Computed values

cubic boron nitride, point defect V_B, charge -1, spin 1, about Cs symmetry, nucleus: B with 4 N at 1.51 to 1.58 Å, 1.51 Å from the atom with the most spin, mean of 2 alike by hybrid DFT (HSE06) -> nuclear quadrupole coupling constant of ¹¹B -0.44 MHz, electric field gradient asymmetry parameter 0.73, N↑ − N↓ in the atom's Voronoi cell -0.007 electrons, PAW-sphere s spin population of the atom -0.004 electrons, spin-up minus spin-down p occupation in the atom's PAW sphere -0.012 electrons
α-quartz silica (space group P3_221, trigonal), B_Si-Ge_Si associate, charge +1, spin 1, about C1 symmetry, nucleus: B with 4 O at 1.41 to 1.46 Å, part of the defect, 1.46 Å from the atom with the most spin by hybrid DFT (HSE06) (remark: HSE06, which gave the structure, may spread the hole too far) -> nuclear quadrupole coupling constant of ¹¹B -0.68 MHz, electric field gradient asymmetry parameter 0.34, N↑ − N↓ in the atom's Voronoi cell -0.035 electrons, PAW-sphere s spin population of the atom -0.009 electrons, spin-up minus spin-down p occupation in the atom's PAW sphere -0.028 electrons
4H-silicon carbide, B_C-B_C associate, 4H polytype, charge -1, spin 1/2, on the quasi-cubic site of C and the quasi-cubic site of C, about Cs symmetry, nucleus: B with 4 Si at 1.92 to 1.96 Å, part of the defect and with the most spin, mean of 2 alike by hybrid DFT (HSE06) -> nuclear quadrupole coupling constant of ¹¹B 1.43 MHz, electric field gradient asymmetry parameter 0.21, N↑ − N↓ in the atom's Voronoi cell 0.235 electrons, PAW-sphere s spin population of the atom 0.010 electrons, spin-up minus spin-down p occupation in the atom's PAW sphere 0.138 electrons